First-principles data

[PBE+D3(BJ)] Hg6S2Se3Te (P3m1, #156), chlorine replacing sulfur (site 2 of 2), substitution level 1/8: computed E_LUMO − E_HOMO = 0.000 eV
[DFT (PBE)] ordered W0.5Mo0.5N (P3m1, #156), sulfur replacing nitrogen (site 3 of 4), 6.25% S-doped, under -1.6% (0001) epitaxial strain: length of lattice vector a = 2.812 Å, length of lattice vector c = 11.84 Å, avg. dopant–NN distance (6 neighbors) = 2.306 Å, per-atom volume change ΔV/V0 = 1.761 %
[r2SCAN meta-GGA] La-Ni-In compound La2Ni2In (P4/mbm, #127): V/N = 22 Å^3/atom
[DFT (PBEsol)] ordered ScGa0.5Al0.5O3 (Cm, #8), neutral hydrogen at an interstitial site, 30-atom supercell, elemental reference states: ΔEf = 1.4 eV